DFT results

compound; symmetry; system; functional; remark; valence band maximum below the vacuum level [eV]
Ca4PtO6; R-3c; (10-11) surface, outermost layer O, subsurface 2 Ca, from the bulk band edges; r²SCAN; -; 3.65
O3-KCrO2; -; (10-11) surface, outermost layer a half layer of K, subsurface O, from the bulk band edges; HSE; The ionisation energy lies outside the usual range, so it may be wrong; 2.51